* GeSi₄Th₂Y in Amm2, orthorhombic: HSE06 hybrid DFT crystal density 7.17 g/cm3, energy relative to competing phases 42 meV/atom
* Ba₂MnO₄ in Pnma, orthorhombic: r2SCAN meta-GGA crystal density 5.63 g/cm3, energy relative to competing phases 78 meV/atom, cohesive energy (E_coh) 5.27 eV per atom
* Mn₃Pd₆Sn in C2/m, monoclinic: r2SCAN meta-GGA crystal density 9.99 g/cm3, energy relative to competing phases 17 meV/atom, cohesive energy (E_coh) 4.27 eV per atom, DOS(E_F) 0.21 per eV per atom
* GaO₃₂Ti₁₅ in C2, monoclinic: r2SCAN meta-GGA crystal density 4.39 g/cm3, energy relative to competing phases 37 meV/atom, cohesive energy (E_coh) 6.59 eV per atom, DOS(E_F) 0.21 per eV per atom
* RbGaGe4Se10 in P-1: r²SCAN+rVV10 crystal density 4.19 g/cm3, energy relative to competing phases 31 meV/atom, cohesive energy (E_coh) 3.44 eV per atom
* AuCuP₂Tl in Cmcm, orthorhombic: r2SCAN meta-GGA crystal density 8.71 g/cm3, energy relative to competing phases 63 meV/atom, cohesive energy (E_coh) 3.33 eV per atom, DOS(E_F) 0.34 per eV per atom
* OSr in P6₃/mmc, hexagonal: r2SCAN meta-GGA crystal density 5.02 g/cm3, energy relative to competing phases 25 meV/atom, cohesive energy (E_coh) 5.27 eV per atom [measured: OSr (Fm-3m): cohesive energy = 240 kcal/mol, or 5.2 eV per atom; OSr (rock-salt, Fm-3m): density = 5.1 g/cm³]
* Bi₂Ca₂O₇ in P3₁21, trigonal: r2SCAN meta-GGA crystal density 6.54 g/cm3, energy relative to competing phases -24 meV/atom, cohesive energy (E_coh) 4.47 eV per atom
* As₃GeHf₄S₃SeSi₈Ta₄ in P4mm, tetragonal: r2SCAN meta-GGA crystal density 8.94 g/cm3, cohesive energy (E_coh) 5.79 eV per atom, DOS(E_F) 0.212 per eV per atom
* Hf₂O₆RbY in P2₁/m, monoclinic: r²SCAN+rVV10 crystal density 7.86 g/cm3, energy relative to competing phases -2 meV/atom, cohesive energy (E_coh) 7.14 eV per atom
* VCrFeCo3 in P3m1: r2SCAN meta-GGA crystal density 7.92 g/cm3, energy relative to competing phases 63 meV/atom, cohesive energy (E_coh) 4.56 eV per atom, DOS(E_F) 0.44 per eV per atom
* BaIn2Te2 in R-3m: optB86b-vdW crystal density 5.68 g/cm3, energy relative to competing phases 29 meV/atom
* AgIrS2 in R-3m: r²SCAN+rVV10 crystal density 7.81 g/cm3, energy relative to competing phases 29 meV/atom, cohesive energy (E_coh) 4.60 eV per atom
* In₉Se₈ in P6̄m2, hexagonal: r²SCAN+rVV10 crystal density 5.06 g/cm3, energy relative to competing phases 81 meV/atom, cohesive energy (E_coh) 3.21 eV per atom, DOS(E_F) 0.25 per eV per atom
* B₂NbRe in Amm2, orthorhombic: r2SCAN meta-GGA crystal density 11.80 g/cm3, energy relative to competing phases 116 meV/atom, cohesive energy (E_coh) 7.10 eV per atom, DOS(E_F) 0.41 per eV per atom
* CoCu₂O₄Si in Pmn2₁, orthorhombic: r²SCAN+U crystal density 5.20 g/cm3, energy relative to competing phases 141 meV/atom
* Sn3Se in Pmm2: r²SCAN+rVV10 crystal density 6.61 g/cm3, energy relative to competing phases 75 meV/atom, cohesive energy (E_coh) 3.44 eV per atom, DOS(E_F) 0.35 per eV per atom
* Mg4N2S in Fd-3m: r²SCAN+rVV10 crystal density 2.55 g/cm3, energy relative to competing phases 5 meV/atom, cohesive energy (E_coh) 4.01 eV per atom
* In₁₅O₂₄Pb in P1, triclinic, non-spin-polarized: HSE06 hybrid DFT crystal density 7.27 g/cm3
* As₅Ni₂Pt₂ in P6̄m2, hexagonal: r2SCAN meta-GGA crystal density 9.55 g/cm3, energy relative to competing phases 196 meV/atom, cohesive energy (E_coh) 4.17 eV per atom, DOS(E_F) 0.45 per eV per atom
* CsTa14Si14N35 in P3: r2SCAN meta-GGA crystal density 7.05 g/cm3, energy relative to competing phases 119 meV/atom, cohesive energy (E_coh) 6.57 eV per atom, DOS(E_F) 0.13 per eV per atom
* NdO₄Ta in I222, orthorhombic: r2SCAN meta-GGA crystal density 7.57 g/cm3
* franklinite (Fe₂O₄Zn): r²SCAN+U crystal density 5.31 g/cm3, energy relative to competing phases 0 meV/atom [measured: density = 5.33 g/cm³ (spinel, specific gravity)]
* tetragonal scheelite BiO₄V in I4₁/a, tetragonal: r2SCAN meta-GGA crystal density 7.06 g/cm3, energy relative to competing phases -62 meV/atom, cohesive energy (E_coh) 5.17 eV per atom [measured: BiO4V (pucherite, Pbcn): density = 6.57 g/cm³ (calculated from X-ray cell)]